Calculated properties

TiNbRu2 [P4/mmm, #123] | DFT (PBE) | cell volume per atom: 15 Å³/atom
Ga2AlP2As [P3m1, #156], at a pressure of 2 GPa | PET-OMat-S (machine-learned potential) | cell volume per atom: 21 Å³/atom
HfSn3S8 [Cmmm, #65], at a pressure of 1.5 GPa | DFT (PBEsol) | cell volume per atom: 22 Å³/atom
InGaN2 [R3m] | DFT-LDA | cell volume per atom: 13 Å³/atom